Relaxed structures from a DFT study of a free-standing (010) film of 4 cation layers cut from polar orthorhombic (Pca21) ZrO2; polar axis c, bare

They can include metastable forms, forms that only their symmetry keeps from distorting, and reference structures, such as a clean host or a free molecule. Many lattices were held, and may come from another functional. Learned potentials proposed many of the starting structures, and made any amorphous part.

A film (16 O and 8 Zr atoms), relaxed in r2SCAN+rVV10:
24
Lattice="5.0847 0 0 0 5.2732 0 0 0 23.9" pbc="T T F"
O 0.416 1.347 7.016
O 2.958 3.984 7.016
Zr 4.284 2.629 7.889
Zr 1.741 5.266 7.889
O 2.831 1.495 8.744
O 0.288 4.132 8.744
O 0.058 1.79 9.738
O 2.601 4.427 9.739
Zr 3.69 0.678 10.633
Zr 1.147 3.315 10.634
O 2.367 1.906 11.541
O 4.91 4.542 11.541
O 4.826 1.787 12.36
O 2.284 4.424 12.36
Zr 0.895 0.392 13.267
Zr 3.437 3.028 13.267
O 2.38 1.523 14.159
O 4.923 4.159 14.159
O 0.064 1.224 15.158
O 2.606 3.86 15.159
Zr 1.517 2.357 16.011
Zr 4.059 4.994 16.011
O 2.734 1.074 16.884
O 0.191 3.71 16.884
